DFT results

Compound	Space group	Method	Calculated band gap [eV]	measured
lead-tin yellow type I (Pb₂SnO₄)	P4₂/mbc	HSE06	3.26	-
UV₂O₈ (uranyl metavanadate)	Pnma	HSE06	3.92	-
Mg₃Ga₂SnO₈	P2/m	HSE06	4.01	-
La₆Zn₂O₆Te₂Se₃	Imm2	evGW0	3.03	-
rock salt strontium oxide	-	HSEsol	4.68	band gap 5.7 eV
BeAl2SiN4	Pc	DD-r2SCANH	7.48	-
SnGe₂O₆	C2/c	r2SCAN	3.06	-
α-gallium oxide	-	HSE06	4.62	band gap 5.1 eV (α, corundum)
CdIn2Se3S	R-3m	HSE06	1.29	-
CaGeSCl	P-3m1	QSGW	1.26	-
Te₃S₂O₁₅	P-1	HSE06	2.04	-
Ba2BeSiO2N2	C2/m	HSE06	4.09	-
Y₃SiTe₆	C2/m	r2SCAN+D4	1.38	-
Mg₁₀Ni₅Sc₄O₂₁	C2/m	HSE06	5.06	-
BaTa2O6	Pmma	DD-r2SCANH with spin-orbit coupling	4.82	BaTa2O6 (orthorhombic): band gap 4.1 eV
Mg₈FeGa₈Al₇O₃₂	C2	HSE06	3.93	-